DFT results

At the HSE12s level, a sheet of MgCl2 (+0.5% biaxial strain in its plane) shows a calculated lowest direct bandgap of 7.648 eV, a direction-averaged hole mass mh (harmonic mean) of 0.986 m_e, a ΔE vs. the undeformed cell of 0.267 meV/atom and a mean in-plane stress (σxx + σyy)/2 (negative in compression) of 0.265 N/m.
According to r2SCAN+D3(BJ), Bi8Te3 in R-3m, rhombohedral (-3% uniaxial strain parallel to [0001]) has a calculated bandgap of 0.00 eV.
According to PBE+U, Ba2FeGaO5 in Ima2, orthorhombic has an atomic volume of 15.1 A^3/atom.
At the PBEsol+DMFT level, Ba3NiRu2Ir3As6 in F222 (-1.2% biaxial strain in the (100) plane) shows a max. long-lived d moment (PM state) of 0.113 μ_B, a max. d-shell μ_inst of 1.462 μ_B and a quasiparticle mass enhancement of 1.075.
According to GGA-PBEsol, NbW2Mo3Co7 in R3m, rhombohedral ((0001) plane strained biaxially by -1.2%) has a net magnetization of 0.10 Bohr magnetons per atom.
At the PET-OMat-S (machine-learned potential) level, TaMnIrNi in Pmmm, orthorhombic (remark: without LO-TO splitting) shows a highest optical phonon frequency at Γ of 252 cm^-1.
According to GGA-PBEsol, VIrCoSn in F-43m, cubic has an electronic density of states near the Fermi level (within about 0.2 eV) of 0.981 states/eV per atom, a Fermi-surface average of vF of 1.578 10⁵ m/s, a spin polarisation of the electronic states near the Fermi level of 40.82 % and a largest local spin magnetic moment μ_spin of 1.372 μ_B.
At the r²SCAN level, Rb2KCu3Bi2 in R-3m shows a formation energy of -0.15 eV atom⁻¹.
According to r²SCAN, Ba2MnPtN in P4/mmm, tetragonal (P = 4 GPa) has a calculated bandgap of 0.00 eV.
According to PBEsol+SOC, CsCl-type CoSi in Pm-3m has a net magnetization of 0.24 Bohr magnetons per atom.
According to MACE-MPA-0 (machine-learned potential), MgCdS2 in P4/mmm has an elastic tensor component C44 of 36.48 GPa, a ν_VRH of 0.290, a polycrystalline P-wave velocity of 5.436 km/s, a polycrystalline transverse sound velocity of 2.957 km/s and a Debye temperature from elastic wave velocities of 364.7 K.
At the GGA-PBEsol level, CuNCO in Cm, monoclinic (+2.4% uniaxial strain parallel to [010]) (remark: doubtful) shows a direction-averaged hole mass mh (harmonic mean) of 3.014 m_e.
At the rVV10 level, C14H10N4S4 in P-1, triclinic (P = 1 GPa) shows a calculated bandgap of 0.00 eV.
At the r²SCAN level, SrAgAsS4 in I-4, tetragonal (using the BaAgAsS4 cell parameters) shows a calculated lowest direct bandgap of 2.058 eV.
At the GGA-PBEsol level, MgB2S4 in I4/m, tetragonal shows a calculated lowest direct bandgap of 2.181 eV.
At the HSE level, HfVMo2N2 in Amm2, orthorhombic shows an electronic density of states near the Fermi level (within about 0.2 eV) of 0.503 states/eV per atom.
At the r²SCAN level, delta-Pd2Al3 in P-3m1 (-2% uniaxial strain along [1-100]) shows a calculated bandgap of 0.00 eV.
According to AM05, MgPd3Cu2 in P-3m1 (+4.5% biaxial strain in the (10-10) plane, other dimensions held) has an electronic density of states near the Fermi level (within about 0.2 eV) of 0.232 states/eV per atom.
According to SOGGA, B5N3As2 in Cm, monoclinic has an atomic volume of 8.5 A^3/atom.
At the GGA-PBEsol level, Ti5Ir6Cu in Immm, orthorhombic (using the Ti5Co6Cu cell parameters) shows a calculated bandgap of 0.00 eV.
According to GGA-PBEsol, GdH3 in P63/mmc (+2% biaxial strain in the (0001) plane, other dimensions held) has an electronic density of states near the Fermi level (within about 0.2 eV) of 0.039 states/eV per atom, a spin polarisation of the electronic states near the Fermi level of 34.41 %, a largest local spin magnetic moment μ_spin of 6.801 μ_B, a ΔE vs. the undeformed cell of 5.558 meV/atom and an avg. in-plane stress (+ = tension) of 4.787 GPa.
At the GGA-PBEsol level, Eu2H3F in P-3m1, trigonal shows a bulk elastic modulus of 58 GPa.
At the LDA level, ZrScC4 in P6/mmm shows an atomic volume of 8.4 A^3/atom.
At the HSE level, RaMnTeO6 in P312, trigonal shows a calculated bandgap of 3.75 eV.